MgCd2Zn2Se5 [I-4m2]; DFT (r2SCAN); directionally averaged hole effective mass (harmonic mean): 0.348 m_e
CsRb2As [Fm-3m]; DFT (r2SCAN); directionally averaged hole effective mass (harmonic mean): 0.905 m_e
Bi2S2Se [Immm]; optB88-vdW; directionally averaged hole effective mass (harmonic mean): 0.373 m_e
Sr2CdBi2 [Cmc21]; LAK; directionally averaged hole effective mass (harmonic mean): 0.112 m_e
lithium perrhenate (LiReO4) [I-4]; DFT (PBEsol) (remark: doubtful); directionally averaged hole effective mass (harmonic mean): 3.911 m_e
Na2KPS4 [I-42m]; DFT-LDA; directionally averaged hole effective mass (harmonic mean): 1.295 m_e
ZrSiC2 [P63mc]; EV93; directionally averaged hole effective mass (harmonic mean): 0.286 m_e
Au3VS2Te2 [Cmm2]; DFT (PBEsol); directionally averaged hole effective mass (harmonic mean): 0.308 m_e; polycrystalline shear modulus in the Voigt-Reuss-Hill approximation: 17.52 GPa; Young's modulus (Voigt–Reuss–Hill average): 45.60 GPa; Poisson's ratio (Hill): 0.301; isotropic aggregate V_P: 2.848 km/s
In2GaAlSb3P [P1]; PBEsol+D3(BJ) (remark: doubtful: the gap is so narrow that the bands may be inverted); directionally averaged hole effective mass (harmonic mean): 0.050 m_e
BaSr4N2S2 [C2/m]; hybrid DFT (HSE06); directionally averaged hole effective mass (harmonic mean): 1.802 m_e; polycrystalline shear modulus in the Voigt-Reuss-Hill approximation: 25.01 GPa; Young's modulus (Voigt–Reuss–Hill average): 64.32 GPa; highest Γ-point phonon frequency of the simulation cell: 382.1 cm⁻¹; Sr5N2S2–Ba5N2S2 mixing energy (C2/m endmembers as reference): 6.419 meV atom⁻¹; Poisson's ratio (Hill): 0.286
ScSn2TaO6 [Amm2]; DFT (r2SCAN); directionally averaged hole effective mass (harmonic mean): 0.601 m_e; polycrystalline shear modulus in the Voigt-Reuss-Hill approximation: 41.13 GPa; Young's modulus (Voigt–Reuss–Hill average): 109.5 GPa; Poisson's ratio (Hill): 0.331; isotropic aggregate V_P: 4.934 km/s
Ga8TeSe7 [P3m1]; MVS; directionally averaged hole effective mass (harmonic mean): 0.354 m_e
LuAsS2 [Cm]; DFT (r2SCAN); directionally averaged hole effective mass (harmonic mean): 0.963 m_e; polycrystalline shear modulus in the Voigt-Reuss-Hill approximation: 16.12 GPa; Young's modulus (Voigt–Reuss–Hill average): 40.82 GPa; Poisson's ratio (Hill): 0.266; isotropic aggregate V_P: 3.183 km/s
CaGeF6 [R-3m]; DFT (r2SCAN); directionally averaged hole effective mass (harmonic mean): 2.567 m_e; energy difference ΔE with respect to the R-3 phase: 60.00 meV atom⁻¹
ordered ZnS0.75Te0.25 [P3m1]; DFT (r2SCAN); directionally averaged hole effective mass (harmonic mean): 0.316 m_e
KSrCO3F [P-6m2]; DFT (r2SCAN) (remark: doubtful); directionally averaged hole effective mass (harmonic mean): 1.928 m_e
Ba3B2Hf3O12 [P-62m]; TASK (remark: doubtful); directionally averaged hole effective mass (harmonic mean): 2.654 m_e
MgAlInSe4 [Imma]; AK13; directionally averaged hole effective mass (harmonic mean): 0.917 m_e
Tl2GeClBr3 [Immm]; AM05; directionally averaged hole effective mass (harmonic mean): 0.141 m_e
MnHfO3 [R-3]; hybrid DFT (HSE06) (remark: doubtful); directionally averaged hole effective mass (harmonic mean): 3.404 m_e
CdAlSbS [R3m]; DFT (r2SCAN); directionally averaged hole effective mass (harmonic mean): 0.227 m_e
Si2STe3 [Cm]; optB86b-vdW; directionally averaged hole effective mass (harmonic mean): 1.382 m_e
Mg2ZnCd3O6 [P1]; DFT (r2SCAN) (remark: doubtful); directionally averaged hole effective mass (harmonic mean): 0.718 m_e
Pb4F4I3Br [I4mm]; rVV10; directionally averaged hole effective mass (harmonic mean): 0.792 m_e; polycrystalline shear modulus in the Voigt-Reuss-Hill approximation: 13.13 GPa; Young's modulus (Voigt–Reuss–Hill average): 34.05 GPa; Poisson's ratio (Hill): 0.296